DFT results

Within HSE06, Nb11W (space group Immm, No. 71) (external pressure of 5 GPa) is found to have a N(E) within ~0.4 eV of EF of 1.060 states/eV per atom.
MoNbS4 (space group Pmmn) (on the lattice of MoReS4) was studied in rVV10, where its N(E) within ~0.4 eV of EF equals 0.555 states/eV per atom, its VRH shear modulus G equals 29.11 GPa, its Hill-averaged Young's modulus equals 75.84 GPa and its isotropic Poisson ratio (VRH) equals 0.302.
Within PBEsol, Ba3V2O7 (space group I4/mmm, No. 139) (spin-unpolarized) is found to have a N(E) within ~0.4 eV of EF of 0.338 states/eV per atom.
Within rev-vdW-DF2, 4Hb-tantalum(IV) selenide (space group P63/mmc, No. 194) (+1.2% (10-10) biaxial strain) is found to have a N(E) within ~0.4 eV of EF of 0.560 states/eV per atom, a strain energy of 1.713 meV atom⁻¹ and a half-trace of the in-plane stress tensor (compression negative) of 1.096 GPa.
Within AM05, MoGa12 (space group Im-3, No. 204) is found to have a N(E) within ~0.4 eV of EF of 0.321 states/eV per atom.
Within r²SCAN, W2NiPt (space group Cmcm, No. 63) is found to have a N(E) within ~0.4 eV of EF of 0.778 states/eV per atom and a configurational energy (Pmmm ordering taken as zero) of 14.08 meV atom⁻¹.
TaNbN2 (space group Pmm2, No. 25) (ordered Pmm2 structure with 33% unlike-atom pairs) was studied in r²SCAN, where its N(E) within ~0.4 eV of EF equals 0.121 states/eV per atom and its relative energy taking the Pmm2 atomic ordering with 25% unlike-species pairs as zero equals -0.870 meV atom⁻¹.
Ir2Pd2CoNi3Si4 (space group Fmm2, No. 42) (strained +2.25% in shear between [010] and [100]) was studied in HSE06, where its N(E) within ~0.4 eV of EF equals 0.317 states/eV per atom, its strain energy equals 2.103 meV atom⁻¹ and its τ equals 2.489 GPa.
Within SOGGA, Mo3InC2 (space group P63/mmc, No. 194) is found to have a N(E) within ~0.4 eV of EF of 0.658 states/eV per atom.
TiAg (space group Fd-3m, No. 227) was studied in AM05, where its N(E) within ~0.4 eV of EF equals 1.569 states/eV per atom, its spin polarization P close to the Fermi level equals -0.64 % and its largest on-site spin moment equals 0.697 μ_B.
Within HSE06+D3(BJ), Mo3NbSe8 (space group P-6m2, No. 187) is found to have a N(E) within ~0.4 eV of EF of 0.171 states/eV per atom.
Cu4Ag2Al9 (space group C2/m, No. 12) (uniaxial strain ε = +1.5% along [010]) was studied in r²SCAN, where its N(E) within ~0.4 eV of EF equals 0.303 states/eV per atom, its strain energy equals 1.280 meV atom⁻¹ and its σ (uniaxial, tension positive) equals 1.912 GPa.
Within HSE06, Zr2TiCo2Si3 (space group Cmc21, No. 36) (+2% (001) biaxial strain) is found to have a N(E) within ~0.4 eV of EF of 0.515 states/eV per atom, a strain energy of 13.47 meV atom⁻¹ and a half-trace of the in-plane stress tensor (compression negative) of 7.060 GPa.
Zr2Nb3CrN6 (space group P3m1, No. 156) (in the ferromagnetic phase) was studied in HSE06, where its N(E) within ~0.4 eV of EF equals 0.296 states/eV per atom, its spin polarization P close to the Fermi level equals -11.24 % and its largest on-site spin moment equals 2.418 μ_B.
Within LDA, Al3P2As (space group C2/c, No. 15) is found to have a N(E) within ~0.4 eV of EF of 0.347 states/eV per atom.
Within rev-vdW-DF2, Pt5Se9Te (space group Cm, No. 8) (uniaxial strain ε = -3.6% along [001]) is found to have a N(E) within ~0.4 eV of EF of 0.318 states/eV per atom, a strain energy of 6.107 meV atom⁻¹ and a σ (uniaxial, tension positive) of -2.516 GPa.
Sr2YScAg4Zn4 (space group C2/m) (+3.38% shear strain between [001] and [010]) was studied in HSE06, where its N(E) within ~0.4 eV of EF equals 0.632 states/eV per atom, its strain energy equals 0.724 meV atom⁻¹ and its τ equals 0.278 GPa.
Within PBEsol, InGa2NAs2 (space group P3m1, No. 156) is found to have a N(E) within ~0.4 eV of EF of 0.151 states/eV per atom.
Within HISS, Ta6MoW4Ir (space group Imm2, No. 44) is found to have a N(E) within ~0.4 eV of EF of 0.413 states/eV per atom.
FeCo9Pt2 (space group P3m1, No. 156) (+2% (11-20) biaxial strain) was studied in r²SCAN, where its N(E) within ~0.4 eV of EF equals 0.770 states/eV per atom, its spin polarization P close to the Fermi level equals -65.77 % and its largest on-site spin moment equals 3.085 μ_B.
Within LDA, Ca4Ni4Si3Ge (space group R3, No. 146) (+4.5% equibiaxial strain in (0001), other strain components zero) is found to have a N(E) within ~0.4 eV of EF of 0.434 states/eV per atom.
Within SG4, W4Ta3ReSn4 (space group Amm2, No. 38) (same cell size and shape as W4ReMo3Sn4) is found to have a N(E) within ~0.4 eV of EF of 0.548 states/eV per atom.
Within AM05, Y8Te3 (space group R-3m, No. 166) is found to have a N(E) within ~0.4 eV of EF of 1.182 states/eV per atom.
Within HSE12, FeNi7B4 (space group Cmm2) (+1.5% shear strain between [001] and [010]) is found to have a N(E) within ~0.4 eV of EF of 0.202 states/eV per atom, a spin polarization P close to the Fermi level of -12.26 % and a largest on-site spin moment of 3.138 μ_B.